Crystal & Space group & measured & Functional & Result \\
\hline
gallium nitride (GaN) & P4_2/mnm & GaN (wurtzite, P63mc): band gap 3.42 eV & HSE06 hybrid DFT & computed band gap 3.23 eV \\
Zr3Ru2NiGa3 & P-62m & - & BEEF-vdW & density of states within about 0.2 eV of the Fermi level 0.667 states/eV per atom \\